Simulation summary

Q: What does PBEsol give for InSnO3Br [Pmmm] (+2.4% biaxial strain in the (001) plane)?
A: The a is 3.683 Å, the lattice constant b is 4.097 Å, the c is 6.552 Å, the theoretical density is 6.071 g cm⁻³, the mean NN distance is 2.142 Å and the d_min(In–first shell) is 1.999 Å.

Q: What does rev-vdW-DF2 give for trigonal Sc2Ge2Se2S3 [P3m1]?
A: The a is 3.821 Å, the c is 15.46 Å, the theoretical density is 4.155 g cm⁻³ and the mean NN distance is 2.644 Å.

Q: What does r2SCAN give for Sr3Hf2SnO9 [P4/mmm] (at 5 GPa)?
A: The a is 4.062 Å, the c is 12.14 Å, the theoretical density is 7.317 g cm⁻³, the mean NN distance is 2.190 Å, the d_min(Sn–first shell) is 2.005 Å and the maximum first-shell bond length around tin is 2.031 Å.

Task: estimate the PBE result for orthorhombic RuCoPtSi6 [Imm2] ((100) plane strained biaxially by -0.75%).
Answer: a 3.884 Å, lattice constant b 6.135 Å, c 10.88 Å, theoretical density 6.709 g cm⁻³, mean NN distance 2.336 Å and d_min(Co–first shell) 2.300 Å